Simulation summary

[PBEsol] Ga2Se3 monolayer in the α-In2Se3 structural family, at +1% biaxial strain, uniform polarization reversal at fixed lattice (remark: not checked against measurements): switching barrier = 69.97 meV per 5-atom cell